{"compound": "BaSr₂Y₄O₉", "space_group": "R3, #146", "method": "rSCAN", "remark": "doubtful: it includes the strain energy of another functional's geometry", "energy relative to the composition-weighted average of Sr₃Y₄O₉ and Ba₃Y₄O₉ in their R3 forms [meV atom⁻¹]": 2.241}